At the HSE06 level, Ni8AgAu in P2/m (remark: doubtful: the cell isn't fully relaxed) shows a computed bandgap of 0.00 eV.

At the HSEsol level, AlOSr3 in #221 shows a computed bandgap of 0.00 eV.

At the evGW0@r²SCAN level, HfO4Si in #186 (keeping the TiSiO4 lattice) shows a computed bandgap of 7.59 eV. Experiment gives unstrained HfO4Si (amorphous) a band gap of 6.0 eV.

According to PBEsol, Ba2HfZrSi2O10 in P-1 has a computed bandgap of 4.12 eV.

At the ωB97X level, AsCa5P7 in #8 shows a computed bandgap of 6.30 eV.

According to r2SCAN, Hg2LiS2Se2Tl in #5 has a computed bandgap of 0.54 eV.

At the HSE06 level, Al2Ga3InSb6 in #156 shows a computed bandgap of 0.54 eV.

At the TPSSh level, AuCoS2 in P63/mmc shows a computed bandgap of 0.94 eV.